orthorhombic LuLaO3, (100) surface plane, film thickness 11.8 Å by GGA-PBE -> ionization energy 5.2 eV
MoSeTe (P63mc), sheet, 1 layer by LDA (remark: doubtful) -> ionization energy 5.7 eV
Sb4Se3Te3, Cl atom occupying a Se lattice site (6-fold site) in a sheet, 1 out of 6 by revTPSS (remark: doubtful) -> work function 4.3 eV
tetragonal cesium potassium fluoride CsKF2 (P4/mmm), (110) surface plane, film thickness 5.8 Å by PBE+D3 -> ionization energy 4.8 eV
rutile-type CaBr2, (001) surface plane, film thickness 6.6 Å by GGA-PBEsol -> electron affinity 1.6 eV
rhombohedral zirconium oxide Zr3O (R-3c) by GGA-PBEsol -> density of states within about 0.4 eV of the Fermi level 0.615 states/eV per atom
Al3As2Sb (P3m1), (11-20) surface, 6.2 Å film by GGA-PBE (remark: doubtful: it includes the strain energy of another functional's geometry) -> surface energy 0.7 J/m2
orthorhombic hafnium zirconium oxide HfZrO4 (Pmmn), (010) surface plane, film thickness 5.4 Å by GGA-PBE -> ionization energy 4.9 eV
trigonal scandium indium gallium oxide Sc2InGaO6 (P-3m1) by GGA-PBEsol -> static permittivity 26
trigonal indium gallium aluminum nitride InGa4AlN6 (P3m1), neutral native Ga interstitial, cell size N_atoms = 36 by GGA-PBE -> largest shift of a host atom 1.218 Å
orthorhombic cadmium mercury sulfide CdHgS2 (Pca21), (100) surface plane, film thickness 7.2 Å by r²SCAN -> ionization energy 6.0 eV
monoclinic potassium sodium silver sulfide KNa3Ag8S6 (Cm) by GGA-PBEsol -> energy of mixing from K2Ag4S3 and Na2Ag4S3 in the C2/m structure 3.102 meV/atom